Crystal; Case; Functional; Remark; Result
GeO2 in non-crystalline form; reaction Ge-O + CH3OH → Ge-OCH3 + H-O of one molecule with one Ge-O bond, activated complex for one scissile bond (1.75 Å, chosen for a low TS), attacked Ge center bound to 4 O, leaving-group O to 2 Ge at 113° to the scissile bond; r2SCAN+rVV10; "a learned potential made the glass; the attacked bond doesn't fully break"; "partial-Hessian imaginary frequency (remaining host atoms fixed) 917 cm^-1; distance of the departing oxygen atom from the attacked germanium atom 1.98 angstrom; interatomic distance from the attacked Ge center to the O of the reacting molecule 1.87 angstrom; internuclear distance r from the transferred H to the O of the attacking molecule 1.22 angstrom; interatomic distance between the departing O and the migrating H 1.22 angstrom"
amorphous ZnSnO3; reaction Zn-O + NH3 → Zn-NH2 + H-O of one molecule with one Zn-O bond, at one 1.96 Å bond picked for a low product, with the attacked Zn bonded to 4 O, and the leaving O to 3 Zn and 1 Sn at angles of 98°, 109° and 148° to the bond, at the transition state; r2SCAN+rVV10; "a learned potential made the glass; other bonds change too; the attacked bond doesn't fully break"; "partial-Hessian imaginary frequency (remaining host atoms fixed) 201 cm^-1; distance of the departing oxygen atom from the attacked zinc atom 2.45 angstrom; interatomic distance from the attacked Zn center to the N of the reacting molecule 1.99 angstrom; internuclear distance r from the transferred H to the N of the attacking molecule 1.14 angstrom; interatomic distance between the departing O and the migrating H 1.39 angstrom"
borophosphosilicate glass (BPSG) with 3 B and 2 P atoms per 14 Si atoms (Si28B6P4O75 cell); reaction P=O + HCl → P(Cl)-OH of one molecule with one P=O bond, at one 1.45 Å bond picked for a low transition state and for a low product, with the attacked P bonded to 4 O, and the double bond's O to 1 P, at the transition state; r2SCAN+rVV10; the glass is a bond-switching model; "partial-Hessian imaginary frequency (remaining host atoms fixed) 574 cm^-1; interatomic separation of the attacked P and the double bond's O 1.57 angstrom; interatomic distance from the attacked P center to the Cl of the reacting molecule 2.29 angstrom; internuclear distance r from the transferred H to the Cl of the attacking molecule 3.23 angstrom; double-bond O···transferred H distance 0.97 angstrom"
amorphous As2Se3; reaction As-As + HCl → As-Cl + H-As of one molecule with one As-As bond, at one 2.5 Å bond picked as typical, with the attacked As bonded to 2 Se and 1 As, and the leaving As to 2 Se and 1 As at angles of 89° and 101° to the bond, at the transition state; r2SCAN+rVV10; "a learned potential made the glass; the highest of 2 saddles"; "partial-Hessian imaginary frequency (remaining host atoms fixed) 45 cm^-1; d(As_attacked–As_leaving) 2.99 angstrom; interatomic distance from the attacked As center to the Cl of the reacting molecule 2.38 angstrom; internuclear distance r from the transferred H to the Cl of the attacking molecule 2.96 angstrom; interatomic distance between the departing As and the migrating H 1.54 angstrom"